With transition-state theory on r2SCAN+rVV10, we obtain for bis(ethylbenzene)molybdenum adsorbed on a full inhibitor layer of aniline (bound by aniline → C6H6N* + ½ H2; 2.7 per nm²), less one molecule per cell, on pristine W(110) (slab cell with a surface area of 1.48 nm²) (remark: not checked against measurements; a structure isn't fully relaxed; crowded by its periodic images; with estimated vibrations) an Arrhenius activation energy for molecular desorption (250 °C) of 0.95 eV, a log10 of the frequency factor for molecular desorption in s⁻¹ at 250 °C of 18.4, a log10 of the first-order rate constant for molecular desorption in s⁻¹ at 150 °C of 7.1, a log10 of the first-order rate constant for molecular desorption in s⁻¹ at 250 °C of 9.3 and a log10 of the first-order rate constant for molecular desorption in s⁻¹ at 350 °C of 10.8.
Calculations on the reaction C2F3O2* + H2 → CF3COOH + H* at a full inhibitor layer of CF3COOH (bound by CF3COOH → C2O2F3* + ½ H2; 6.3 per nm²) on pristine Ru(0001) (A = 1.57 nm², P = 10 Pa) with transition-state theory on optB88-vdW//r2SCAN+rVV10 (remark: r2SCAN+rVV10 missed its lab check on layers' densities and losses) yield an activation energy of the reaction from the adsorbed state, from the local Arrhenius slope at 250 °C of 0.84 eV, a log10[k(250 °C)/s⁻¹] for the adsorbed precursor state reacting of 4.6, a log10 of the reverse rate constant in s⁻¹ at 250 °C of 8.1 and a log10 of the reaction probability per impingement at T = 250 °C of -7.7.
Calculations on the reaction Ru(acac)3 → Ru(acac)2* + acac* (Ru(acac)3 = tris(acetylacetonato)ruthenium) on amorphous HfO$_{2}$ surface bearing 6.7 OH groups per nm² (A = 2.39 nm², P = 10 Pa) with transition-state theory on r2SCAN+rVV10 (remark: this method missed its lab check on sticking probabilities; a higher saddle may lie on the way; a lower path may exist; one patch of a glass that a learned potential made; the product can fall back, so it assumes a further step that takes 1 s; the saddle covers only part of the step; with estimated vibrations) yield a lg(r$_{net}$ / s⁻¹) per site, competing pathways excluded, T = 150 °C of -8.1, a lg(r$_{net}$ / s⁻¹) per site, competing pathways excluded, T = 250 °C of -8.8, a lg(r$_{net}$ / s⁻¹) per site, competing pathways excluded, T = 350 °C of -10.2 and a lg(r$_{net}$ / s⁻¹) per site, competing pathways excluded, T = 450 °C of -11.2.
Calculations on the reaction Mo(CO)6 → Mo(CO)5* + CO on low-cristobalite SiO$_{2}$(101) carrying 4.9 surface-bound NH$_{2}$ species per nm² (slab cell with a surface area of 1.63 nm²) with ωB97M-V//r2SCAN+rVV10 (remark: not checked against measurements; the slab has a lower form; the surface is metastable, as it has a lower form) yield a ΔE, separated reactants → adsorbed products of -0.17 eV, an overall reaction energy, separated reactants to separated products of -0.07 eV and a product desorption energy of 0.09 eV.
Calculations on tricarbonyl(trimethylenemethane)ruthenium adsorbed on a full inhibitor layer of 1-octanethiol (bound by OctSH → C8H17S* + ½ H2; 5.6 per nm²), less one molecule per cell, on TiN (100), bare (slab cell with a surface area of 1.78 nm²) with r2SCAN+rVV10 (remark: its electronic state is in doubt; the reference layer relaxed to a lower form) yield a min. d(H···H) between adsorbate and inhibitor of 2.18 Å, a z(Ru, precursor) − z(top heavy atom, undisturbed layer) of 1.7 Å and a Bader net charge of the adsorbate of -0.02 e.
Calculations on the reaction Cu(hfac)2 → Cu(hfac)* + hfac* (Cu(hfac)2 = bis(hexafluoroacetylacetonato)copper) at a full inhibitor layer of butanethiol (bound by BuSH → C4H9S* + ½ H2; 6.1 per nm²) on pristine Cu(111) (A = 1.48 nm², P = 10 Pa) with transition-state theory on optB88-vdW//r2SCAN+rVV10 (remark: not checked against measurements; a surface atom is drawn up, over an unknown barrier; from a constrained structure, not a true saddle; with estimated vibrations) yield a log10[k(250 °C)/s⁻¹] for the adsorbed precursor state reacting of -5.2.